compound	symmetry	functional	result
GdOCl	P4/nmm	r²SCAN	mean Bader atomic volume of gadolinium 15.1 Å3; mean Bader atomic volume of oxygen 12.1 Å3; mean Bader atomic volume of chlorine 25.1 Å3
C$_{12}$H$_{10}$O$_4$	P$\bar{1}$	r2SCAN+rVV10	mean Bader atomic volume of carbon 8.9 Å3; mean Bader atomic volume of hydrogen 5.9 Å3; mean Bader atomic volume of oxygen 16.2 Å3
Mg3Ag4Zn2	C2/m	r²SCAN	mean Bader atomic volume of magnesium 6.3 Å3; mean Bader atomic volume of silver 24.6 Å3; mean Bader atomic volume of zinc 17.8 Å3
LaYRhZn	F$\bar{4}$3m	r²SCAN	mean Bader atomic volume of lanthanum 22.1 Å3; mean Bader atomic volume of yttrium 16.7 Å3; mean Bader atomic volume of rhodium 29.7 Å3; mean Bader atomic volume of zinc 22.9 Å3